AgAu2Bi2 in P4/mbm by r2SCAN meta-GGA => Ag 4d contribution to N(E_F) in states per eV per Ag atom 0.042, Au 5d contribution to N(E_F) in states per eV per Au atom 0.078, Bi 6s contribution to N(E_F) in states per eV per Bi atom 0.020, Bi 6p contribution to N(E_F) in states per eV per Bi atom 0.55
InSnY in Cmcm by r2SCAN meta-GGA => Y 4d contribution to N(E_F) in states per eV per Y atom 0.82, In 5s contribution to N(E_F) in states per eV per In atom 0.050, In 5p contribution to N(E_F) in states per eV per In atom 0.41, Sn 5s contribution to N(E_F) in states per eV per Sn atom 0.034, Sn 5p contribution to N(E_F) in states per eV per Sn atom 0.23
C3La2Mo2 in C2/m by r2SCAN meta-GGA => La 5d contribution to N(E_F) in states per eV per La atom 0.27, La 4f contribution to N(E_F) in states per eV per La atom 0.070, Mo 4d contribution to N(E_F) in states per eV per Mo atom 0.53, C 2p contribution to N(E_F) in states per eV per C atom 0.12
PPdSr in P63/mmc by r2SCAN meta-GGA => Sr 4d contribution to N(E_F) in states per eV per Sr atom 0.22, Pd 4d contribution to N(E_F) in states per eV per Pd atom 0.45, P 3p contribution to N(E_F) in states per eV per P atom 0.63
RbV5Te8 in C2/m by r2SCAN+rVV10 => V 3d contribution to N(E_F) in states per eV per V atom 0.75, Te 5s contribution to N(E_F) in states per eV per Te atom 0.005, Te 5p contribution to N(E_F) in states per eV per Te atom 0.15
Se2Ti3 in I4/mmm by r2SCAN+rVV10 => Ti 3d contribution to N(E_F) in states per eV per Ti atom 0.59, Se 4p contribution to N(E_F) in states per eV per Se atom 0.043
Cu in Fm-3m by r2SCAN meta-GGA => Cu 3d contribution to N(E_F) in states per eV per Cu atom 0.097
CoIrTiZn in F-43m by r2SCAN meta-GGA => Ti 3d contribution to N(E_F) in states per eV per Ti atom 0.30, Co 3d contribution to N(E_F) in states per eV per Co atom 0.30, Ir 5d contribution to N(E_F) in states per eV per Ir atom 0.19, Zn 3d contribution to N(E_F) in states per eV per Zn atom 0.009
IrS6Ti3 in R-3 by r2SCAN meta-GGA => Ti 3d contribution to N(E_F) in states per eV per Ti atom 1.01, Ir 5d contribution to N(E_F) in states per eV per Ir atom 0.65, S 3p contribution to N(E_F) in states per eV per S atom 0.13
IrMoRhV in Pmmm by r2SCAN meta-GGA => V 3d contribution to N(E_F) in states per eV per V atom 1.09, Mo 4d contribution to N(E_F) in states per eV per Mo atom 0.88, Rh 4d contribution to N(E_F) in states per eV per Rh atom 0.41, Ir 5d contribution to N(E_F) in states per eV per Ir atom 0.41
CuYZr2 in Immm by r2SCAN meta-GGA => Y 4d contribution to N(E_F) in states per eV per Y atom 0.68, Zr 4d contribution to N(E_F) in states per eV per Zr atom 1.06, Cu 3d contribution to N(E_F) in states per eV per Cu atom 0.15
Al15Pt7Ti8 in Imm2 by r2SCAN meta-GGA => Ti 3d contribution to N(E_F) in states per eV per Ti atom 0.32, Pt 5d contribution to N(E_F) in states per eV per Pt atom 0.066, Al 3p contribution to N(E_F) in states per eV per Al atom 0.040
PdRhSnZn in F-43m by r2SCAN meta-GGA => Rh 4d contribution to N(E_F) in states per eV per Rh atom 0.82, Pd 4d contribution to N(E_F) in states per eV per Pd atom 0.31, Zn 3d contribution to N(E_F) in states per eV per Zn atom 0.008, Sn 5s contribution to N(E_F) in states per eV per Sn atom 0.065, Sn 5p contribution to N(E_F) in states per eV per Sn atom 0.50
Sr2ZnIn7 in P-4m2 by r2SCAN meta-GGA => Sr 4d contribution to N(E_F) in states per eV per Sr atom 0.22, Zn 3d contribution to N(E_F) in states per eV per Zn atom 0.006, In 5s contribution to N(E_F) in states per eV per In atom 0.051, In 5p contribution to N(E_F) in states per eV per In atom 0.22
AuCSc2Y in P4/mmm by r2SCAN meta-GGA => Y 4d contribution to N(E_F) in states per eV per Y atom 0.87, Sc 3d contribution to N(E_F) in states per eV per Sc atom 0.54, Au 5d contribution to N(E_F) in states per eV per Au atom 0.075, C 2p contribution to N(E_F) in states per eV per C atom 0.048
Ag2F3O2 in P-1 by r2SCAN meta-GGA => Ag 4d contribution to N(E_F) in states per eV per Ag atom 0.14, O 2p contribution to N(E_F) in states per eV per O atom 0.036, F 2p contribution to N(E_F) in states per eV per F atom 0.045